Computed values

According to TASK, a sheet of 14H-PbI2 (P3m1) (1 layer) has an electron affinity of 2.79 eV.
At the DFT-HSE06 level, B substituting for C in TaMo3C2N2 (P-6m2) (1 in 8) shows a substitution energy of 0.35 eV.
At the HSE12s level, the point defect Ge_{Ga} in trigonal Ga₆Ta₁₀N (P3̄1m, #162) (1 in 12) (remark: doubtful: the average over energy may be far from the value at the Fermi level itself, and can even change the other way) shows a density of states within about 0.4 eV of the Fermi level of 0.290 states/eV per atom.
At the BEEF-vdW level, the point defect Sr_{Y} in tetragonal Ga₂Cu₂Y (I4/mmm, #139) (1 in 5) (remark: doubtful: the average over energy may be far from the value at the Fermi level itself, and can even change the other way) shows a density of states within about 0.4 eV of the Fermi level of 0.505 states/eV per atom.